First-principles data

DFT-PBE run on vacancy-ordered double perovskite Cs2PbCl6 (space group Fm-3m), at 3 GPa finished: softest optical mode frequency at q = 0 (negative if unstable) = 55.68 cm⁻¹, optical birefringence (extraordinary minus ordinary) = 0.000
PET-OMat-S (machine-learned potential) run on CuPt-ordered In0.5Ga0.5Sb (space group R3m), biaxial ε_∥ = +2%, (0001) plane finished: softest optical mode frequency at q = 0 (negative if unstable) = 32.30 cm⁻¹
PBE+D3(BJ) run on tetragonal Al2AsN (space group P4/mmm) finished: softest optical mode frequency at q = 0 (negative if unstable) = -316.2 cm⁻¹
PET-OMat-S (machine-learned potential) run on hexagonal Mn2RuCoGe2 (manganese ruthenium cobalt germanide) (space group P-6m2) finished: softest optical mode frequency at q = 0 (negative if unstable) = 36.58 cm⁻¹
DFT-PBEsol run on tetragonal I2Li4Se2Sr (space group P4/mmm) finished: softest optical mode frequency at q = 0 (negative if unstable) = 22.62 cm⁻¹
DFT-PBEsol run on orthorhombic MgAl3B8 (magnesium aluminum boride) (space group Pmmm) finished: softest optical mode frequency at q = 0 (negative if unstable) = 223.8 cm⁻¹
DFT-PBEsol run on hexagonal InAlO3 (indium aluminum oxide) (space group P63/mmc), external pressure of 1.5 GPa finished: softest optical mode frequency at q = 0 (negative if unstable) = 91.48 cm⁻¹, average high-frequency dielectric constant = 3.935, n_∞ (orientational average) = 1.984, optical birefringence (extraordinary minus ordinary) = -0.051
DFT-r2SCAN run on NbSiP (space group P4/nmm) finished: softest optical mode frequency at q = 0 (negative if unstable) = 107.2 cm⁻¹